Calculated properties

NaSrCdBi (F-43m); HSE06; formation energy per atom: -0.52 eV per atom
MgCdSi2P4 (I-4); PBEsol; cell volume per atom: 20.8 Å^3/atom
Mn$_{3}$Ir (Pm$\bar{3}$n); PBEsol+DMFT (remark: not the ground state); largest lasting magnetic moment of any d shell in the paramagnetic regime: 3.621 μB; largest unscreened (instantaneous) d-shell local moment: 3.777 μB
TiNbAs (P4/nmm); optB88-vdW; density of states within about 0.2 eV of the Fermi energy: 0.684 states/eV per atom
FrPtF$_{6}$ (R$\bar{3}$m); HSE06 (remark: doubtful: the cell isn't fully relaxed); calculated band gap E$_{g}$: 0.00 eV
HgGa$_{2}$Se$_{2}$Te$_{2}$ (C2); HSE06; formation energy per atom: -0.51 eV per atom
Rh$_{2}$CuGa (Fm$\bar{3}$m); r²SCAN; formation energy per atom: -0.41 eV per atom
NiZnGa (P4$_{2}$/mmc); AM05; cell volume per atom: 14.6 Å^3/atom
Sc2SSeH2 (P-3m1); WC; calculated band gap E$_{g}$: 0.96 eV
Ta$_{2}$WMoC$_{4}$ (P3m1); PBEsol; cell volume per atom: 10.8 Å^3/atom
CuGa$_{3}$Sb$_{2}$Se$_{2}$ (P$\bar{4}$m2); PET-OMat-S (machine-learned potential); formation energy per atom: -0.27 eV per atom
antiperovskite Li$_{3}$OI; PBEsol; wavenumber of the lowest-lying optical phonon at the Brillouin zone centre (negative if imaginary): 173.2 cm⁻¹; mean electronic dielectric constant ε$_{∞}$: 4.501; orientation-averaged phonon thermal conductivity at 300 K: 3.287 W/m·K; mean κ$_{lat}$ of the monoisotopic crystal at T = 300 K: 3.310 W/m·K; isotropically averaged refractive index n(λ → ∞): 2.122; n$_{e}$ − n$_{o}$: 0.000